Computed values

Within r2SCAN meta-GGA, cubic CsAlO2 (cesium aluminate) [Fd-3m, no. 227] (at 300 K) is found to have a four phonon percent of heat carrying phonons scattering of 19. A native O interstitial in rhombohedral Bi6SeO12 [R-3, no. 148] was studied in r2SCAN with HSE06 band edges, where its classical barrier to nonradiative capture (electron capture at charge 0) equals 0.30 eV. monoclinic MnTiO4 [P2/c, no. 13] was studied in r2SCAN with spin–orbit coupling, where its magnetic anisotropy constant equals 0.024 MJ/m³ and its magnetic anisotropy energy equals 0.0088 meV per magnetic atom. amorphous Se0.7In0.17Sb0.13 was studied in r2SCAN+rVV10, where its mean coordination equals 2.800. Within r2SCAN meta-GGA, tetragonal LaAgAuAl2 [I-4m2, no. 119] is found to have a field gradient Vzz (Au) of -3.48 ×10²¹ V/m², a field gradient's asymmetry (Au) of 0.00, a quadrupole coupling size (Au) of 46.0 MHz and a highest NQR line (Au) of 23.0 MHz. Within r2SCAN meta-GGA, Au-197 Mossbauer data on orthorhombic MgAuAl [Pnma, no. 62] is found to have a quadrupole splitting (Au) of 2.38 mm/s, a field gradient Vzz (Au) of 21.1 ×10²¹ V/m² and a field gradient's asymmetry (Au) of 0.63. Within r2SCAN meta-GGA, orthorhombic TiNb6V [Cmmm, no. 65] is found to have a mean spins by Hirshfeld partitioning (V) of 1.57 μB. Within r2SCAN with spin–orbit coupling, monoclinic Ni3Ir2Pt2 [C2/m, no. 12] is found to have an orbital moments (spins along [0.20 0 1], Ir) of 0.053 μB, an orbital moments (spins along [0.20 0 1], Pt) of 0.072 μB, an orbital moments (spins along b, Ir) of 0.070 μB and an orbital moments (spins along b, Pt) of 0.081 μB.